{"formula": "reaction MoH2Cp2* + H* → MoH2(Cp)* + CpH* on Si-terminated hexagonal MoSi2(10-11)", "xc": "rev-vdW-DF2", "remark": "DFT didn't follow the whole path", "TS Mo···C distance (bond cleavage) [Å]": 2.45, "carbon-hydrogen distance in the activated complex (bond being formed) [Å]": 1.53, "rigid-slab imaginary frequency at the first-order saddle point, given as a positive number [cm-1]": 1039, "total net Bader charge of the adsorbed species in the TS geometry [e]": -0.38, "ZPE correction to the forward barrier [eV]": -0.11}
{"formula": "elementary step Mo(CO)5* + * → Mo(CO)4* + CO* on Mo(321)", "xc": "rev-vdW-DF2", "remark": "the barrier may be too low, as DFT didn't follow the whole path", "TS Mo···C distance (bond cleavage) [Å]": 2.71, "rigid-slab imaginary frequency at the first-order saddle point, given as a positive number [cm-1]": 23, "total net Bader charge of the adsorbed species in the TS geometry [e]": -3.23, "ZPE correction to the forward barrier [eV]": 0.03}
{"formula": "reaction MoCp2(NH)* → MoCp(NH)* + (Cp)* on Mo/N-terminated β-Mo2N(001)", "xc": "rev-vdW-DF2", "remark": "the barrier may be far too high, as the path may not begin at the reactant's lowest pose", "TS Mo···C distance (bond cleavage) [Å]": 2.53, "rigid-slab imaginary frequency at the first-order saddle point, given as a positive number [cm-1]": 73, "total net Bader charge of the adsorbed species in the TS geometry [e]": -1.15, "ZPE correction to the forward barrier [eV]": -0.08}